DFT results

According to transition-state theory on HSE06-D3(BJ)//r2SCAN+rVV10, H2 adsorbed on Si(100)-(2×1), with one H on each dimer atom, carrying the product of Si-H* + Ru(C6H6)(chd) → Si-Ru(C6H6)(chd·H)* (1.18 nm² cell, gas at 10 Pa) (remark: not checked against measurements) has a log10 of the equilibrium fractional coverage by the intact molecule, ignoring reactions (250 °C) of -7.0. According to transition-state theory on r2SCAN+rVV10, MoCl5 adsorbed on a full inhibitor layer of phenylphosphonic acid (bound by PhPO3H2 → PC6H6O3* + ½ H2; 4.5 per nm²) on bare TiN(100) (1.78 nm² cell, gas at 10 Pa) (remark: not checked against measurements; each molecule is taken to wait as the bound ion; the adsorbed precursor is ionized, so this holds only at about one per cell; with estimated vibrations) has a log10 of the equilibrium fractional coverage by the intact molecule, ignoring reactions (400 °C) of -0.1. According to transition-state theory on rev-vdW-DF2//r2SCAN+rVV10, bis(acetylacetonato)dioxomolybdenum adsorbed on a full inhibitor layer of aniline (bound by aniline + OH* → C6H6N* + H2O; 4.5 per nm²), less one molecule per cell, on amorphous Al2O3 with 7.2 OH per nm² (1.11 nm² cell, gas at 10 Pa) (remark: not checked against measurements; crowded by its periodic images; one patch of a glass that a learned potential made; the slab has a lower form; with estimated vibrations) has a log10 of the equilibrium fractional coverage by the intact molecule, ignoring reactions (250 °C) of -8.5. According to transition-state theory on optB88-vdW//r2SCAN+rVV10, tetrakis(dimethylamido)hafnium adsorbed on a full inhibitor layer of (dimethylamino)trimethylsilane (bound by SiMe3(NMe2) → SiC3H9* + C2H6N*; 1.2 per nm²) on W(110) + (2×1)-O(3-fold hollow) at θ = 1/2 (1.70 nm² cell, gas at 10 Pa) (remark: not checked against measurements; with estimated vibrations) has a log10 of the equilibrium fractional coverage by the intact molecule, ignoring reactions (250 °C) of -5.7.